DFT results

r2SCAN-D4//ωB97X-D3(BJ) run on gas-phase dissociative electron attachment e⁻ + MnCp(C2Me2)(CO) → MnCp(C2Me2)⁻ + CO, C2Me2: 2-butyne (remark: not checked against measurements; a ground state's spin is unsure) finished: 0 K thermochemical threshold energy = 0.94 eV
r2SCAN+rVV10 run on rhodium (100) surface, bare before adsorption, with 0.9 × 10¹⁴ N atoms/cm² adsorbed, 1.15 nm² surface cell (remark: from a provisional projection; its electronic state is in doubt) finished: average ICOHP of the N-Rh bonds for added N coordinated to 4 Rh = -3.62 eV, mean BO(N–Rh) by ICOBI, added N bonded to 4 Rh = 0.56
LAK on r2SCAN geometries run on amorphous ternary oxide containing gallium and zinc in a mole ratio of 1 to 5, Zn atom (bonded to 4 O; 3.16 Å from the defect) at an O vacancy (charge 0; the missing O was bonded to 5 Zn; nearest metals Zn at 1.9 Å, Zn at 2.0 Å, Zn at 2.1 Å, Zn at 2.4 Å and Zn at 2.6 Å) (remark: such values missed their lab check; a learned potential made the glass) finished: zinc-67 quadrupolar coupling C_Q = 35.5 MHz
r²SCAN run on amorphous InGaZnO₄ generated with a cooling rate of 3 K/ps, Ga atom (bonded to 4 O; 3.95 Å from the defect) at an O vacancy (charge +2; the missing O was bonded to 1 Ga and 2 Zn; nearest metals Zn at 2.2 Å, Ga at 2.7 Å, Zn at 2.8 Å, Zn at 3.0 Å and Ga at 3.5 Å) (remark: not checked against measurements; a learned potential made the glass; includes a lasting rearrangement of the glass; without the cell's charged background, about 0.2 eV higher per unit of positive charge; with the core hole its sign may differ) finished: initial-state Ga 1s binding energy relative to the average for gallium in the defect-free film = -0.30 eV, initial-state ΔBE(Ga 1s) vs. the same atom without the defect = 0.02 eV